Calculated properties

formula & space group & system & method & result \\
\hline
Y$_3$Pd$_4$ & R$\bar{3}$ & 4 GPa & DFT-r2SCAN & mean density of states in a window of roughly ±0.4 eV centred on E$_F$ 0.476 states/eV per atom \\
AlB$_7$N$_8$ & Fmm2 & - & PBE+D3 & calculated lowest direct bandgap 3.683 eV \\
RuTeSe & Pmn2$_1$ & - & DFT-PBEsol & compression modulus 133 GPa \\
fcc Pd & - & - & r2SCAN+SOC & mean density of states in a window of roughly ±0.2 eV centred on E$_F$ 2.123 states/eV per atom; avg. Fermi velocity v$_F$ 2.894 10⁵ m/s \\
MnSbTe$_3$ & C2/m & - & DFT-HSE06 & calculated E$_{gap}$ 0.00 eV \\
AgI & - & 2D sheet & DFT-HSE06 & calculated lowest direct bandgap 3.209 eV \\
Al4SbAs3 & P-43m & - & PBEsol+D3(BJ) & harmonic average of the effective mass of holes over crystal directions 0.208 m₀; Voigt–Reuss–Hill shear modulus 36.22 GPa; Young's modulus (Voigt–Reuss–Hill average) 92.87 GPa; elastic tensor component C$_{11}$ 103.3 GPa; elastic tensor component C$_{12}$ 54.76 GPa \\
In$_6$P$_5$As & C222 & biaxially strained by -1.2% in the (001) plane & r2SCAN+D3(BJ) & calculated E$_{gap}$ 0.89 eV \\